DFT results

Fe3NiSi4 (space group R3), neutral V_Ni, 32-atom host supercell by DFT (LDA) => density of electronic states g(E) within roughly 0.4 eV on either side of the Fermi level 0.601 states/eV per atom, spin polarization near E_F -34.17 %, net spin magnetic moment per cell 7.887 μB, highest spin moment of any atom 1.267 μB